DFT results

An O atom (bonded to 1 In, 1 Ga and 1 Zn; 3.90 Å from the defect) at interstitial H (charge +1; as a hydroxyl; nearest metals Zn at 2.5 Å, Ga at 2.6 Å, In at 2.6 Å, Zn at 2.9 Å and In at 3.1 Å) in a-InGaZnO4 (cooling rate 270 K/ps) was studied in LAK on r²SCAN geometries (remark: such values missed their lab check; a learned potential made the glass), where its ¹⁷O quadrupole coupling C_Q (eQV_zz/h) equals 4.47 MHz.